Calculated properties

Task: estimate the r²SCAN result for monoclinic Zr₂AuZn₂ (space group #12).
Answer: dNN(Zn–Zn) 2.48 Å, shortest Au–Zn distance 2.58 Å and shortest Zr–Zn distance 2.80 Å